| Formula | Symmetry | Case | Functional | Remark | Result |
|---|---|---|---|---|---|
| scandium indium selenide (Sc$_2$InSe) | P6$_3$/mmc, hexagonal | (11-20) slab, slab thickness = 5.4 Å | DFT (PBEsol) | - | surface energy 1.04 J/m2 |
| Mg2C3 | C2/m | (010) surface, 7.0 Å film | r2SCAN meta-GGA | - | surface energy 0.77 J/m2 |
| Hf-Zn-Ga compound Hf$_2$Zn$_3$Ga | Fmmm, orthorhombic | $\mathrm{In_{Zn}}$ center (site 2 of 2), 1 in every 18 substituted | vdW-DF3-opt1 | - | electronic density of states near the Fermi level (within about 0.4 eV) 0.431 states/eV per atom |
| Sc-Ir-Ni-Zn compound Sc$_4$IrNi$_2$Zn | R-3m, rhombohedral | $\mathrm{Zn_{Ir}}^{×}$ center, supercell size: 32 atoms | r2SCAN meta-GGA | - | electronic density of states near the Fermi level (within about 0.4 eV) 0.625 states/eV per atom |
| inverse Heusler Fe$_2$CoSi | F-43m, cubic | $\mathrm{Vac_{Si}}^{×}$ center, 32-atom host supercell, chemical potentials taken from the elemental phases | r2SCAN meta-GGA | - | formation enthalpy 3.60 eV |
| Mg-Sc-Pd compound MgSc$_2$Pd$_3$ | P-3m1, trigonal | (10-10) slab, slab thickness = 7.9 Å | DFT (PBEsol) | - | vacuum work function 3.65 eV |
| Ag-In compound Ag$_3$In | C2/m, monoclinic | $\mathrm{Ge_{In}}$ center, 1 in every 8 substituted | DFT (PBEsol) | - | electronic density of states near the Fermi level (within about 0.4 eV) 0.305 states/eV per atom |
| Pt2AgGa | P4/mmm | Ge substituting for Ga, 1 in 8 | PET-MAD-S 1.6 (machine-learned potential) | - | substitution energy E$_{sub}$ 1.07 eV |
| AlB$_2$P$_3$ | P3m1, trigonal | $\mathrm{Al_{P}}^{×}$ center (site 4 of 6), 36-atom host supercell, chemical potentials taken from the elemental phases | SCAN+rVV10 | doubtful: it includes the strain energy of another functional's geometry | formation enthalpy 2.50 eV |
| Ba2Bi2O7 | Imma | As substituting for Bi (site 1 of 2), 1 in 8 | HSE06 hybrid DFT | - | substitution energy E$_{sub}$ -0.87 eV |
| lanthanum tin selenide (LaSnSe) | I4/mmm, tetragonal | - | r2SCAN meta-GGA | - | cell parameter a 4.219 angstrom; c-axis lattice parameter 19.32 angstrom; ρ 6.501 g/cm3; mean nearest-neighbour distance 3.034 angstrom; smallest interatomic separation 2.983 angstrom |
| hcp Fe | P63/mmc | Sn substituting for Fe, 1 in 36 | WC | - | electronic density of states near the Fermi level (within about 0.4 eV) 1.380 states/eV per atom; spin polarization P close to the Fermi level -45.21 %; net spin magnetic moment per cell 89.2 μ_B; largest single-site spin moment (m$_{max}$) 2.632 μ_B |
| Fe-Pd-Cu compound FePd$_5$Cu$_6$ | Immm, orthorhombic | - | GAM | - | net magnetic moment μ 0.33 μB per atom |
| PtPdSi2 | P21/m | (010) surface, 5.3 Å film | DFT-LDA | - | computed VBM–CBM gap 0.00 eV |
| chalcostibite CuSbS2 | Pnma | Au substituting for Cu, 1 in 8 | r2SCAN meta-GGA | - | substitution energy E$_{sub}$ 1.08 eV |
| Sr-Cd-Zn-Ag compound SrCd$_6$Zn$_2$Ag$_2$ | Amm2, orthorhombic | - | r2SCAN meta-GGA | - | Debye temperature from elastic constants 181.7 K |
| PtCu6 | R-3 | (10-11) surface, 12.9 Å film | PET-OMAD-S (machine-learned potential) | - | surface energy 1.93 J/m2 |
| magnesium platinum palladium germanide (Mg$_4$PtPdGe$_2$) | P-6m2, hexagonal | (11-20) slab, slab thickness = 4.4 Å | r2SCAN meta-GGA | - | electronic density of states near the Fermi level (within about 0.2 eV) 0.369 states/eV per atom |
| zirconium molybdenum nitride (ZrMoN$_2$) | P-6m2, hexagonal | $\mathrm{Mo_{i}}^{×}$ center, supercell size: 32 atoms | HSE06 hybrid DFT | - | electronic density of states near the Fermi level (within about 0.4 eV) 0.319 states/eV per atom |
| Pd-Au-In compound PdAuIn$_2$ | P4/mmm, tetragonal | (110) slab, slab thickness = 9.4 Å | r2SCAN meta-GGA | - | surface energy 0.60 J/m2 |
| ordered Hf$_{0.5}$Ti$_{0.5}$Cr$_2$ | F-43m, cubic | $\mathrm{Cr_{Ti}}^{×}$ center, supercell size: 24 atoms | DFT-LDA | - | electronic density of states near the Fermi level (within about 0.4 eV) 0.806 states/eV per atom |
| Ruddlesden-Popper Ba$_2$SnO$_4$ | I4/mmm, tetragonal | - | M05-2X | - | computed largest gap near E$_F$ 8.002 eV; computed occupied-unoccupied gap 8.002 eV |
| Mn-Sn compound Mn$_3$Sn$_2$ | - | (10-11) film, around 9 angstroms thick, outermost tin swapped out for lead | DFT (PBEsol) | doubtful | vacuum work function 4.36 eV |
| Au-Ag-Bi compound Au$_4$Ag$_3$Bi | Pmma, orthorhombic | $\mathrm{Cd_{Au}}$ center (site 1 of 2), 1 in every 16 substituted | mBEEF | doubtful: it includes the strain energy of another functional's geometry | substitution energy E$_{sub}$ -0.21 eV |